Simulation summary

Within rev-vdW-DF2, KGaSnS$_{4}$ (I-4) is found to have an effective mass of electrons of 0.44 mₑ.
ordered Mg$_{0.5}$Zn$_{0.5}$Ga$_{2}$O$_{4}$ (R3m) was studied in r2SCAN meta-GGA, where its effective mass of electrons equals 0.27 mₑ.
Within r2SCAN meta-GGA, ordered Mg$_{0.25}$Cd$_{0.75}$Te$_{0.75}$Se$_{0.25}$ (Pm) is found to have an effective mass of electrons of 0.13 mₑ.
Within r2SCAN meta-GGA, SnPtO$_{4}$ (P2/m) is found to have an effective mass of electrons of 0.62 mₑ.